Calculated properties

PBEsol on HSE06 geometries run on rutile (TiO2), H at an interstitial site complexed with H at an interstitial site, charge +1, spin 1/2, about C1 symmetry, nucleus: Ti with 6 O at 1.99 to 2.04 Å, with the most spin (remark: not checked against measurements; this charge is never the stable one) finished: ⁴⁷Ti quadrupolar coupling constant = 8.25 MHz
PBEsol run on Si (Fd-3m), ordered alloy with Ge on 1 of 2 Si sites, neutral SiGe supercell, space group F-43m, (111)[11-2] shear, all other stress components relaxed (remark: not checked against measurements; earlier instabilities weren't tested) finished: τ_ideal (true shear stress, first peak) = 5.96 GPa, critical engineering shear strain at the stress peak = 29.8 %, change in ideal shear strength relative to the pure host = -11.0 %
r²SCAN-D4/SMD//B3LYP-D4 run on HF-mediated Si–N bond breaking with H3O⁺ participation in the SiF3-NHSiH3 cluster model of SiN_x in aqueous media, with 3 extra water molecules treated explicitly, 1 mol L⁻¹ preassembled etchant, via an associative pathway (remark: this method missed its lab check; the change with temperature is unreliable; rough, as its top isn't a saddle; ωB97M-V's Si-N barriers are far below those from measured etch rates) finished: decadic logarithm of the Eyring–Polanyi rate per bond in s⁻¹ at 80 °C with the pre-formed etchant complex at 1 mol dm⁻³ = 5.1
PBEsol run on Rh grown pseudomorphically on Au(100) (remark: the same calculation in r2SCAN+rVV10 missed its lab check on wetting) finished: per-atom energy of deposited monolayer 1 relative to the unstrained bulk metal (negative if the film wets the substrate) = 1.32 eV, per-atom energy of added monolayer 2 with the unstrained bulk metal as zero = -0.13 eV, per-atom energy of added monolayer 3 with the unstrained bulk metal as zero = 0.19 eV, change in surface energy on adding the first monolayer, relative to the bulk metal = 2.53 J m⁻², binding energy per atom of the first monolayer relative to free atoms (positive = bound) = 5.36 eV, energy change per atom on swapping the first monolayer with the substrate's outermost layer = -0.75 eV
HSE06 on r²SCAN geometries run on amorphous InGaZnO4 (cooled at 270 K/ps), In atom (bonded to 5 O; to 6 O without the defect; 2.60 Å from the defect) at an O vacancy holding one H (charge +1; as H on metal; the missing O was bonded to 1 In and 3 Zn; nearest metals Zn at 1.9 Å, Zn at 2.3 Å, In at 2.6 Å, Zn at 2.9 Å and Ga at 3.2 Å) (remark: such values missed their lab check, which had only other elements; a learned potential made the glass; includes a lasting rearrangement of the glass) finished: ¹¹⁵In quadrupolar coupling constant C_Q = 216 MHz
ωB97M(2)//PBE0-D3(BJ) run on gas-phase reaction ZnEt2(NHMe2) → ZnEt2 + HNMe2 (remark: not checked against measurements) finished: bond dissociation enthalpy at 298 K = 44.9 kJ/mol
HSE06 on r²SCAN geometries run on amorphous In-Ga-Zn-O (In:Ga:Zn = 1:3:6), O atom (bonded to 1 In and 3 Zn; 3.40 Å from the defect) at an O vacancy (charge +2; the missing O was bonded to 2 Ga and 2 Zn; nearest metals Zn at 2.4 Å, Ga at 2.4 Å, Zn at 2.5 Å, Ga at 3.0 Å and Zn at 3.1 Å) (remark: such values missed their lab check; a learned potential made the glass) finished: oxygen-17 quadrupolar coupling C_Q = 2.76 MHz
transition-state theory on r²SCAN+rVV10 run on hydroxylated monoclinic ZrO2(-111), with 4.5 bridging OH per nm², reaction O-[C3H9Si]* + MoCl5 → O-MoCl4* + [C3H9Si]Cl at a full inhibitor layer of (dimethylamino)trimethylsilane (bound by SiMe3(NMe2) + H* → SiC3H9* + C2H7N; 3.0 per nm²), less one molecule per cell,, 1.33 nm² cell, gas at 10 Pa (remark: not checked against measurements; an unconfirmed saddle; other bonds change too; with estimated vibrations) finished: log10 of the pre-exponential factor for the reaction from the adsorbed state in s⁻¹ at 400 °C = 13.2, log10 k_fwd (k_fwd in s⁻¹, adsorbed reactant) at 400 °C = 3.9
HSE06 run on alpha-GaN, W at an interstitial site, charge +3, spin 1/2, about Cs symmetry, nucleus: Ga with 4 N at 1.88 to 2.10 Å and 1 Ga at 2.49 Å, 3.75 Å from the atom with the most spin, mean of 2 alike (remark: the isotropic part lacks core polarization) finished: gallium-69 contact hyperfine constant = 27.1 MHz, anisotropic part (A∥ − a_iso)/2 of the ⁶⁹Ga hyperfine interaction = 1.39 MHz
r²SCAN on r²SCAN+rVV10 geometries run on SiO2(101) (α-cristobalite, single SiOH: 4.9 nm⁻²), W atom (in F4H2NW; bonded to 4 F and N, and to O of the surface) of the adsorbed product of the step O-WF5* + NH3 → O-WF4(NH2)* + HF (earlier: WF6 binds at O-H and loses F as HF), surface concentration Γ = 0.61 nm⁻² (remark: the product may have lower forms) finished: initial-state Bader charge of W (no core hole) = 3.23 e
HSE06 on r²SCAN geometries run on amorphous In-Ga-Zn-O (In:Ga:Zn = 3:1:2), In atom (bonded to 6 O at 2.08 to 2.29 Å), undefected host, quenched structure no. 4 (remark: such values missed their lab check, which had only other elements; a learned potential made the glass) finished: ¹¹⁵In quadrupolar coupling constant C_Q = 199 MHz
transition-state theory on r²SCAN-D4//PBE0-D3(BJ) run on gas-phase reaction TaBr5 + H2O → TaBr4(OH) + HBr (remark: not checked against measurements; the barrier from the reactants' complex may be much higher) finished: log10 of the pseudo-first-order rate coefficient (s⁻¹) at 200 °C under 100 Pa of the co-reactant = 2.4, log10 of the pseudo-first-order rate coefficient (s⁻¹) at 300 °C under 100 Pa of the co-reactant = 2.5, log10 of the pseudo-first-order rate coefficient (s⁻¹) at 400 °C under 100 Pa of the co-reactant = 2.5
LDA run on antipolar Pbca phase of HfO2 with 6.25% Ce substitution on the cation sublattice, in-plane lattice fixed to the polar phase's (111) plane at +2% biaxial strain, most stable orientation of this phase, one Hf30Ce2O64 special quasirandom structure (remark: not checked against measurements) finished: shortest axis of the pseudocubic unit cell = 5.037 Å, intermediate pseudocubic lattice parameter = 5.062 Å, longest edge of the pseudocubic cell = 5.233 Å
RPBE run on cubic AlNi (Pm-3m), Re substituting for Ni (remark: not checked against measurements) finished: formation energy relative to the most stable Re site in the extreme Ni-rich limit, where a native defect has zero formation energy = 0.00 eV, formation energy relative to the most stable Re site in the extreme Al-rich limit, where a native defect has zero formation energy = 0.00 eV, ΔEf relative to the most stable Re site (midpoint chemical potentials) = 0.00 eV
HISS run on oxygen vacancy in amorphous indium–zinc oxide (In:Zn atomic ratio 1:3), EF at the CBM, referenced to ½O2 (remark: a learned potential made the glass; not checked against measurements; some of its traps are shallow in r2SCAN, and may ionise in a larger cell) finished: formation energy spread (1σ) over sites at charge 0 = 0.35 eV
r²SCAN run on interstitial C at the coincidence interface of Al3Sc(111) with O-terminated α-quartz SiO2(0001), one solute atom per 0.87 nm², matched at 3:4 surface cells, rotated by 30°, SiO2 strained by 1.7% and 1.7% (remark: this method missed its lab check; an idealized interface, with no sites tried inside the SiO2; the partner has distorted; a lower structure may exist; the fracture surfaces are metastable; the conductor would break within itself first; the bare oxygen-rich face may have a lower form) finished: Δ(2γ_int) per solute atom in the Rice-Wang model, solute on the Al3Sc fracture surface (negative = embrittling) = 0.12 eV, change in work of separation per unit area, solute on the Al3Sc fracture surface = 0.02 J m⁻²
a mean-field microkinetic model on r²SCAN+rVV10//rev-vdW-DF2 (worse than guessing on published processes) run on thermal ALD Rh on Rh(111), pulse sequence [RhCl(CO)2]2 → B2H6, doses: 10 Pa for 2 s then 100 Pa for 10 s, with 5 s purges (remark: this model missed its lab check; the model has no sink for the precursor's carbon, so any that stays limits growth; saturation is unsure, as dense layers rebuild the surface; the slab's lower magnetic state isn't used; unlimited, CVD-like growth from an endless supply of gas) finished: net growth per cycle (GPC) of Rh at 300 °C = 80 atoms/nm², net growth per cycle (GPC) of Rh at 400 °C = 98 atoms/nm²
HSE06 run on threefold-coordinated Si atom with one dangling bond and three Si neighbours, near the interface between HfO2 and Si(001), 0.7 Å into the Si from interface 2, the lower (001) face of Si against HfO2, total charge 0, reaction: Si• + H2O → Si-OH + H (remark: one path at one site in one model; the molecule starts bonded to another atom; the released atom ends up bonded, not free; an end point may not be fully relaxed; not checked against measurements) finished: energy change from the isolated neutral dangling bond and gaseous H2O to the initial state = -0.55 eV
RPBE on rescaled r²SCAN geometries run on cubic Ag (Fm-3m), migration of the H interstitial (remark: the same calculation in r2SCAN missed its lab check on activation energies) finished: migration barrier for 3D diffusion without ZPE correction = 0.13 eV, energy barrier to diffusion in 3D with zero-point vibrational energy from r2SCAN = 0.19 eV
PBEsol on r²SCAN+rVV10 geometries run on anatase TiO2 with 4 Al for Ti and 2 O vacancies in 12 formula units, lowest arrangement found, stress-free, space group C2/c, the ideal anatase cell's axes a ≤ b (remark: this method missed its lab check) finished: ε∞,aa = 4.79, high-frequency relative permittivity ε∞ in the b direction = 4.68, clamped-ion dielectric constant in the c direction = 4.99
HSE06 run on wurtzite ZnO (P63mc), Cu on Zn's site next to a vacancy of Zn, charge -1, spin 1, about Cs symmetry, nucleus: Zn with 4 O at 1.95 to 2.03 Å, 3.22 Å from the atom with the most spin, mean of 2 alike (remark: the isotropic part lacks core polarization) finished: zinc-67 hyperfine interaction along the principal axis of weakest coupling = -1.86 MHz, intermediate-magnitude principal value of the ⁶⁷Zn hyperfine tensor = -2.51 MHz, zinc-67 hyperfine interaction along the principal axis of strongest coupling = -3.43 MHz
rev-vdW-DF2//r²SCAN+rVV10 run on Cu2O(100) with bridging OH at an areal density of 5.6/nm², standing in for copper's native oxide, Hf(NO3)4 adsorbed, in-plane cell area 1.43 nm² (remark: not checked against measurements) finished: adsorption energy for molecular (undissociated) adsorption, negative if favorable = -1.43 eV
rev-vdW-DF2 run on an adlayer of CH3O on Si-terminated tetragonal MoSi2(112), 1.24 nm² cell (remark: not checked against measurements) finished: adsorbate formation energy, averaged over all adsorbates at 0.8/nm², with respect to CH4(g), H2O(g) and H2(g) = -0.33 eV, adsorbate formation energy, averaged over all adsorbates at 2.4/nm², with respect to CH4(g), H2O(g) and H2(g) = -0.30 eV, adsorbate formation energy, averaged over all adsorbates at 4.8/nm², with respect to CH4(g), H2O(g) and H2(g) = -0.27 eV
PBE0-D3(BJ)//ωB97X-D3(BJ) run on product complex of the gas-phase protolysis Pt(MeCp)(CH3)3 + CH3OH → Pt(CH3O)(CH3)3 + MeCpH, singlet; MeCpH: 1-methylcyclopentadiene (remark: not checked against measurements) finished: enthalpy relative to the separated reactants at 298 K = 68.7 kJ/mol